Calculated properties

Within B2GP-PLYP-D3(BJ)//ωB97X-D3(BJ), gaseous CoCp(NCMe)⁺ (quartet, rearranged, cation of: (acetonitrile)(cyclopentadienyl)cobalt) (remark: the doublet is spin-contaminated, so the true gap may differ much) is found to have an electronic energy of the doublet relative to the quartet of 0.62 eV. gaseous Co(EtCp)(OH) (name: (ethylcyclopentadienyl)(hydroxo)cobalt) was studied in PBE0-D3(BJ)//ωB97X-D3(BJ) (remark: the doublet is spin-contaminated, so the true gap may differ much), where its electronic energy of the doublet relative to the quartet equals 0.56 eV. gaseous MnCp(C2Me2)(CO)⁻ (quartet, anion of: (2-butyne)(carbonyl)(cyclopentadienyl)manganese) was studied in PBE0-D3(BJ)//ωB97X-D3(BJ) (remark: a ground state's spin is unsure), where its electronic energy of the doublet relative to the quartet equals 0.33 eV.